DFT results

HfZr2Ni4Ge4 (space group Immm) was studied in r²SCAN, where its unscreened Drude plasma frequency ħω_p equals 2.15 eV, its lowest principal unscreened plasma frequency equals 1.21 eV, its lowest plasmon energy ħω_pl equals 18.46 eV, its solar-weighted absorptance of an optically thick sample equals 48 %, its visible light transmittance of a 10 nm film equals 23 % and its width of the hyperbolic region equals 0.00 eV. ScInGa2 (space group P4/mmm) was studied in r²SCAN, where its average Bader charge of Sc equals 1.40 e, its average Bader charge of In equals -0.28 e and its average Bader charge of Ga equals -0.56 e.